- pristine RuAl(110), C atom (in C8H12Pt; bonded to 3 H and Pt) of reacted Pt(MeCp)Me3 (split into C8H12Pt (on Al and Ru), CH3 (on Al and Ru) and H (on Ru)), adsorbed at an areal density of 1.00/nm²: PBEsol ΔSCF on r²SCAN+rVV10 geometries (remark: not checked against measurements; other products may be lower) core-level C 1s binding-energy shift (relative to C bonded to 3 H and Pt in gaseous Pt(MeCp)Me3, after adding the adsorbate-free surface's work function) -1.14 eV
- amorphous SiO2 surface at a coverage of 4.1 F atoms per nm², C atom (in C4H12HfO4; bonded to 3 H and O; C-O 1.45 Å) of reacted Hf(OMe)4 (split into C3H9HfO3 (on O) and CH3O (on Si)), adsorbed at an areal density of 0.69/nm²: r²SCAN ΔSCF on r²SCAN+rVV10 geometries (remark: not checked against measurements; one small patch, and a learned potential made the glass; the surface is metastable, as it has a lower form; other products may be lower) core-level C 1s binding-energy shift (relative to C bonded to 3 H and O in gaseous Hf(OMe)4) 0.24 eV, initial-state part of the C 1s shift (relative to C bonded to 3 H and O in gaseous Hf(OMe)4) 1.20 eV, final-state (screening) part of the C 1s shift (relative to C bonded to 3 H and O in gaseous Hf(OMe)4) -0.96 eV
- pristine TiN(100), C atom (bonded to H and 2 C, and to Ti of the surface) of intact adsorbed CoCp(CO)2, adsorbed at an areal density of 0.86/nm²: r²SCAN ΔSCF on r²SCAN+rVV10 geometries (remark: not checked against measurements; partly dissociated, with a bond stretched by over 18%) core-level C 1s binding-energy shift (relative to C bonded to H, 2 C and Co in gaseous CoCp(CO)2, after adding the adsorbate-free surface's work function) -4.19 eV, initial-state part of the C 1s shift (relative to C bonded to H, 2 C and Co in gaseous CoCp(CO)2, after adding the adsorbate-free surface's work function) -1.97 eV, final-state (screening) part of the C 1s shift (relative to C bonded to H, 2 C and Co in gaseous CoCp(CO)2, after adding the adsorbate-free surface's work function) -2.22 eV
- bare (001) surface of C54-TiSi2, C atom (in C6H7; bonded to 3 C, and to Ti of the surface) of reacted Pt(MeCp)Me3 (split into C3H9Pt (on Si and Ti) and C6H7 (on Ti)), adsorbed at an areal density of 0.64/nm²: PBEsol ΔSCF on r²SCAN+rVV10 geometries (remark: not checked against measurements; the thin slab distorts; the surface is metastable, as it has a lower form; other products may be lower) core-level C 1s binding-energy shift (relative to C bonded to 3 C and Pt in gaseous Pt(MeCp)Me3, after adding the adsorbate-free surface's work function) -2.05 eV
- bare Mo(110), C atom (bonded to H and 2 C, and to Mo of the surface; C-C 1.44 to 1.47 Å, C-surface Mo 2.15 Å) of intact adsorbed thiophene, coverage 0.89 per nm²: PBEsol ΔSCF on r²SCAN+rVV10 geometries (remark: not checked against measurements; at best metastable, as a reacted form is lower) core-level C 1s binding-energy shift (relative to C bonded to H and 2 C in gaseous thiophene, after adding the adsorbate-free surface's work function) -1.62 eV
- diamond (C), substitutional N neighboring H at an interstitial site, charge 0, atom: C with 1 N at 1.45 Å and 3 C at 1.51 to 1.56 Å, 1.5 Å from the defect: r²SCAN ΔSCF (remark: such values missed their lab check) core-level C 1s binding-energy shift (relative to the perfect crystal) 0.96 eV, initial-state part of the C 1s shift (relative to the perfect crystal) 0.91 eV, final-state (screening) part of the C 1s shift (relative to the perfect crystal) 0.05 eV
- clean Ir(111), C atom (bonded to 2 O and C, and to Ir of the surface) of intact adsorbed CF3COOH, adsorbed at an areal density of 0.98/nm²: RPBE ΔSCF on r²SCAN+rVV10 geometries (remark: not checked against measurements) core-level C 1s binding-energy shift (relative to C bonded to 2 O and C in gaseous CF3COOH, after adding the adsorbate-free surface's work function) -4.24 eV
- bare W(110), C atom (bonded to H and 2 C, and to W of the surface; C-C 1.44 to 1.46 Å, C-surface W 2.51 Å) of intact adsorbed pyridine, coverage 0.88 per nm²: PBEsol ΔSCF on r²SCAN+rVV10 geometries (remark: not checked against measurements) core-level C 1s binding-energy shift (relative to C bonded to H and 2 C in gaseous pyridine, 1.39 and 1.39 Å from its heavy neighbours, after adding the adsorbate-free surface's work function) -1.51 eV
- clean Cu(111), C atom (in C5H5; bonded to H and 2 C) of reacted MgCp2 (split into C5H5Mg (on Cu) and C5H5 (on Cu)), adsorbed at an areal density of 1.14/nm²: r²SCAN ΔSCF on r²SCAN+rVV10 geometries (remark: not checked against measurements; other products may be lower) core-level C 1s binding-energy shift (relative to C bonded to H, 2 C and Mg in gaseous MgCp2, after adding the adsorbate-free surface's work function) -0.90 eV, initial-state part of the C 1s shift (relative to C bonded to H, 2 C and Mg in gaseous MgCp2, after adding the adsorbate-free surface's work function) 1.88 eV, final-state (screening) part of the C 1s shift (relative to C bonded to H, 2 C and Mg in gaseous MgCp2, after adding the adsorbate-free surface's work function) -2.78 eV
- hydroxylated monoclinic HfO2(-111) surface (2.3 terminal OH/nm², 2.3 bridging OH/nm²), C atom (bonded to 2 H and 2 C) of intact adsorbed (2,4-dimethylpentadienyl)(ethylcyclopentadienyl)ruthenium, adsorbed at an areal density of 0.76/nm²: HSE06 ΔSCF on r²SCAN+rVV10 geometries (remark: not checked against measurements) core-level C 1s binding-energy shift (relative to C bonded to 2 H and 2 C in gaseous Ru(EtCp)(dmpd)) -0.36 eV
- OH-terminated amorphous Al2O3 (7.2 OH nm⁻²), C atom (bonded to 3 H and C; one of 3 alike) of intact adsorbed GaEt3, adsorbed at an areal density of 0.90/nm²: r²SCAN ΔSCF on r²SCAN+rVV10 geometries (remark: not checked against measurements; one small patch, and a learned potential made the glass; the surface is metastable, as it has a lower form) core-level C 1s binding-energy shift (relative to C bonded to 3 H and C in gaseous GaEt3) -1.09 eV, initial-state part of the C 1s shift (relative to C bonded to 3 H and C in gaseous GaEt3) -0.18 eV, final-state (screening) part of the C 1s shift (relative to C bonded to 3 H and C in gaseous GaEt3) -0.91 eV
- hydroxylated monoclinic ZrO2(-111), with 4.5 bridging OH per nm², C atom (in C3H7Cl2Si; bonded to 3 H and C) of reacted Si(nPr)Cl3 (split into C3H7Cl2Si (on O and Zr) and Cl (on Zr)), coverage 0.75 per nm²: HSE06 ΔSCF on r²SCAN+rVV10 geometries (remark: not checked against measurements; other products may be lower) core-level C 1s binding-energy shift (relative to C bonded to 3 H and C in gaseous Si(nPr)Cl3) -1.59 eV